DFT results

gas-phase reaction N2H4 → 2 NH2 | a collision-limit estimate on ωB97M-V//PBE0-D3(BJ) with Lindemann falloff (remark: not checked against measurements) | log10 of the upper-bound rate coefficient in s⁻¹ (300 °C, 100 Pa N2 buffer gas) -11.6
gas-phase reaction WH2Cp2 → WHCp2 + H | a collision-limit estimate on PBE0-D3(BJ) with Lindemann falloff (remark: not checked against measurements) | log10 of the upper-bound rate coefficient in s⁻¹ (300 °C, 100 Pa N2 buffer gas) -10.1
gas-phase reaction Al(CH3)2Br → Al(CH3)2 + Br | a collision-limit estimate on CCSD(T)//PBE0-D3(BJ) with Lindemann falloff (remark: not checked against measurements) | log10 of the upper-bound rate coefficient in s⁻¹ (300 °C, 100 Pa N2 buffer gas) -24.2
gas-phase reaction Al(N(CH3)2)2(EtCp) → Al(N(CH3)2)(EtCp) + N(CH3)2 | a collision-limit estimate on ωB97M-V//PBE0-D3(BJ) with Lindemann falloff (remark: not checked against measurements) | log10 of the upper-bound rate coefficient in s⁻¹ (300 °C, 100 Pa N2 buffer gas) -12.8